1. K₄ZnBi₂(010) surface in C222₁, No. 20, half a layer of K termination above K₂Zn: r²SCAN+rVV10 isotropic part of the surface stress tensor (positive for tension) 0.2 N/m
2. Na₆ZnSn₂(010) surface in C2/m, No. 12, Na₆ZnSn₂ termination above Na₆ZnSn₂: r2SCAN isotropic part of the surface stress tensor (positive for tension) -0.2 N/m
3. CaNiGe(100) surface in P4/nmm, No. 129, half a layer of CaNiGe termination above CaNiGe: r2SCAN isotropic part of the surface stress tensor (positive for tension) 1.0 N/m
4. SnV2O6 in P-31m, (10-12) surface, ending in O over V, O and O: r2SCAN isotropic part of the surface stress tensor (positive for tension) -0.5 N/m
5. Mg4Ag2In5 in P2/m, (10-1) surface, ending in In over Mg: r2SCAN isotropic part of the surface stress tensor (positive for tension) 1.3 N/m
6. InGaN₂(010) surface in Pmc2₁, No. 26, InN termination above Ga: r2SCAN isotropic part of the surface stress tensor (positive for tension) -0.5 N/m
7. SrCoGe2O6 in C2/c, (110) surface, ending in O over CoO: r²SCAN+U isotropic part of the surface stress tensor (positive for tension) 0.9 N/m
8. CdI2-type TiCl₂(112̄2) surface, half a layer of Cl termination above Ti, 2 Cl and Ti: r²SCAN+U+rVV10 isotropic part of the surface stress tensor (positive for tension) 0.0 N/m
9. Zr₃AsN(001) surface in Cmcm, No. 63, half a layer of ZrAs termination above Zr: r2SCAN isotropic part of the surface stress tensor (positive for tension) 1.9 N/m
10. GaAl2C in P63/mmc, (10-10) surface, ending in Ga (out of GaAl2) over 2 Al (out of GaAl2) and 2 C: r2SCAN isotropic part of the surface stress tensor (positive for tension) 1.1 N/m
11. Ba₄HfO₆(112̄0) surface in R3̄c, No. 167, 2 Ba termination above 2 O: r2SCAN isotropic part of the surface stress tensor (positive for tension) 0.5 N/m
12. Ag₂NiCr₂S₆(111̄) surface in C2/m, No. 12, S termination above AgCr: r2SCAN isotropic part of the surface stress tensor (positive for tension) 0.1 N/m
13. L12 HfIr₃(100) surface, half a layer of Ir termination above HfIr: r2SCAN isotropic part of the surface stress tensor (positive for tension) 1.7 N/m
14. Zr₂Ir₆B(111) surface in Fm3̄m, No. 225, ZrIr₃ termination above B: r2SCAN isotropic part of the surface stress tensor (positive for tension) 2.3 N/m
15. NaCl-type ScS(111) surface, half a layer of Sc termination above S: r2SCAN isotropic part of the surface stress tensor (positive for tension) 0.2 N/m
16. TlCu₂S₂(103) surface in I4/mmm, No. 139, Cu termination above S: r2SCAN isotropic part of the surface stress tensor (positive for tension) 0.0 N/m